formula & symmetry & system & method & result \\
\hline
In2Ga2STe3 & R3m & (11-20) surface, 6.2 Å film & r2SCAN & conduction band minimum below the vacuum level 4.24 eV \\
CdZnO2 & Cm & indium replacing cadmium (In_{Cd}) (site 4 of 4), 1/8 substitution & PBEsol & substitution energy E_sub -0.93 eV \\
MgCr2Te4 & I41/amd & titanium replacing chromium (Ti_{Cr}), 1/8 substitution & B3PW91 & calculated maximum gap around the Fermi energy 0.960 eV; calculated E_LUMO − E_HOMO 0.960 eV; net magnetic moment of the simulation cell (spin only) 22 μB; largest local spin magnetic moment μ_spin 3.252 μB \\
MnFeCoNi & I-4m2 & neutral Fe-on-Ni antisite, 32-atom cell, from the pure elements & MACE-MPA-0 (machine-learned potential) & ΔEf 0.22 eV \\